First-principles data

DFT (r2SCAN) gives the PtAl$_{2}$/InP(100) interface an interfacial energy γ of 0.76 J/m².

DFT (r2SCAN) gives Ta5Si3 on ZnO(000-1) an interfacial energy γ of -0.62 J/m².

DFT (r2SCAN) gives the VPt/GaAs(100) interface an interfacial energy γ of 0.98 J/m².

DFT (r2SCAN) predicts that the NiAl/6H-SiC(000$\bar{1}$) interface has an interfacial energy γ of 2.10 J/m².

DFT (r2SCAN) gives the YB$_{2}$/diamond(100) interface an interfacial energy γ of 3.15 J/m².

DFT (r2SCAN) gives the NbIr/H-terminated diamond(111) interface an interfacial energy γ of 1.37 J/m².

DFT (r2SCAN) predicts that the Sc/GaSb(110) interface has an interfacial energy γ of -2.24 J/m².

DFT (r2SCAN) gives the Au$_{3}$Zn/AlN(000$\bar{1}$) interface an interfacial energy γ of 1.48 J/m².

DFT (r2SCAN) gives the Mo$_{3}$Ga/H-terminated diamond(111) interface an interfacial energy γ of 1.82 J/m².

DFT (r2SCAN) predicts that Ni2Si on InAlP2(001) has an interfacial energy γ of 1.33 J/m².

DFT (r2SCAN) predicts that the Rh$_{2}$Ge/Cd$_{2}$SeTe(110) interface has an interfacial energy γ of 1.03 J/m².

DFT (r2SCAN) gives the ErPt$_{2}$/GaAs(110) interface an interfacial energy γ of 0.44 J/m².

DFT (r2SCAN) predicts that the Sc$_{3}$In/Si(100) interface has an interfacial energy γ of -0.72 J/m².

DFT (r2SCAN) predicts that Ni2Ga3 on O-terminated diamond(001) has an interfacial energy γ of -2.19 J/m².

DFT (r2SCAN) gives the Sr$_{5}$Si$_{3}$/Si(100) interface, with segregated Te an interfacial energy γ of -0.31 J/m².

DFT (r2SCAN) gives the Dy/SiGe(110) interface an interfacial energy γ of -1.94 J/m².

DFT (r2SCAN) predicts that ScSi on Si(110), with segregated Ca has an interfacial energy γ of 0.51 J/m².

DFT (r2SCAN) predicts that the LaSi$_{2}$/diamond(110) interface has an interfacial energy γ of 3.43 J/m².

DFT (r2SCAN) gives Hf5Ga3 on 6H-SiC(0001) an interfacial energy γ of 1.40 J/m².

DFT (r2SCAN) predicts that the ScNiGa$_{2}$/AlP(001) interface has an interfacial energy γ of 0.71 J/m².

DFT (r2SCAN) gives the CaGe/4H-SiC(0001) interface an interfacial energy γ of 1.96 J/m².

DFT (r2SCAN) gives the W/InP(110) interface an interfacial energy γ of 1.81 J/m².

DFT (r2SCAN) predicts that the Ti$_{2}$AlN/AlN(10$\bar{1}$0) interface has an interfacial energy γ of 0.14 J/m².

DFT (r2SCAN) gives the NbZn$_{3}$/Si(110) interface an interfacial energy γ of 0.79 J/m².

DFT (r2SCAN) predicts that the TiGe$_{2}$/Ge(100) interface has an interfacial energy γ of 1.20 J/m².

DFT (r2SCAN) predicts that the Ti$_{5}$Sn$_{3}$/Ge(110) interface has an interfacial energy γ of 0.03 J/m².

DFT (r2SCAN) gives the Lu/6H-SiC(0001) interface an interfacial energy γ of 0.28 J/m².

DFT (r2SCAN) gives ZrC on N-terminated diamond(110) an interfacial energy γ of 6.51 J/m².

DFT (r2SCAN) gives Ni3Sb on 4H-SiC(0001) an interfacial energy γ of 1.05 J/m².

DFT (r2SCAN) gives the Mo$_{3}$Si/Si(100) interface, with segregated As an interfacial energy γ of 1.37 J/m².

DFT (r2SCAN) gives the NiAs/CdS(000$\bar{1}$) interface an interfacial energy γ of 0.74 J/m².

DFT (r2SCAN) gives the V$_{3}$Pt/c-BN(110) interface an interfacial energy γ of 3.55 J/m².